Computed values

crystal & space group & system & functional & remark & result \\
\hline
K6AsBi & P-6m2 & (11-20) surface, 5.9 Å film & HISS & - & theoretical bandgap energy 0.44 eV \\
Mg$_3$Si$_2$ & P4/mbm & - & TM & - & mean atomic volume 18.5 A^3/atom \\
ZrNb$_3$N$_4$ & P$\bar{6}$m2 & - & r²SCAN & - & lattice parameter along the a axis 3.013 Å; lattice constant c 11.15 Å; D$_{calc}$ 8.068 g/cm³; ⟨d$_{NN}$⟩ 2.213 Å; shortest nearest-neighbor distance 2.190 Å \\
(110)-oriented Au$_5$Ag$_4$Al surface & P4/mmm & 8.3-Å-thick slab & r²SCAN & - & ⟨d$_{NN}$⟩ 2.785 Å; distance between the top and bottom atomic planes of the slab 6.936 Å; shortest nearest-neighbor distance 2.610 Å \\
(101)-oriented CuAu-type NbIr surface & - & 11.4-Å-thick slab & HISS & doubtful: the cells may differ in a second way, such as a distortion that only some of them made, so their differences needn't come from the stated change & electronic DOS in a window of about ±0.2 eV centered on the Fermi energy 0.440 states/eV per atom \\
TiIrP & P$\bar{6}$2m & - & vdW-DF2 & - & theoretical bandgap energy 0.00 eV \\
TiSn3S4Se4 & C2 & P substituting for Se (site 1 of 2), 1 in 8 & r²SCAN & - & lattice parameter along the a axis 12.90 Å; unit-cell parameter b 7.564 Å; lattice constant c 7.483 Å; mean dopant-site bond length (CN = 3) 2.459 Å; atomic volume change ΔΩ/Ω$_0$ 1.106 % \\
BaCa$_2$Sn & Cmcm & - & rev-vdW-DF2 & - & electronic DOS in a window of about ±0.2 eV centered on the Fermi energy 0.561 states/eV per atom \\